* SrZnOSe in Pnma: DFT-r2SCAN ΔEf -1.99 eV per atom
* U3RhCs2O12 in No. 166: DFT-r2SCAN ΔEf -2.71 eV per atom
* U2MgK2Se6 in No. 12: r²SCAN+rVV10 ΔEf -1.54 eV per atom
* AlSr2SbSe5 in No. 36: r²SCAN+rVV10 ΔEf -1.44 eV per atom
* YOsB4 in Pbam: DFT-r2SCAN ΔEf -0.63 eV per atom
* BaAu4Ge3 in P4/mmm: DFT-r2SCAN ΔEf -0.28 eV per atom
* AsSe in P-3m1: r²SCAN+rVV10 ΔEf -0.08 eV per atom [observed: As4Se4 (monoclinic, P21/c): formation enthalpy = -154 kJ/mol (298.15 K)]
* ZnCuSeS in No. 160: DFT-r2SCAN ΔEf -0.51 eV per atom
* Y2Mg3Al2 in Cmmm: DFT-r2SCAN ΔEf -0.26 eV per atom
* AuAgY2O4 in No. 187: DFT-r2SCAN ΔEf -2.46 eV per atom
* Ag4SF2 in No. 10: DFT-r2SCAN ΔEf -0.66 eV per atom
* MnAl6Si2 in P-62m: DFT-r2SCAN ΔEf 0.03 eV per atom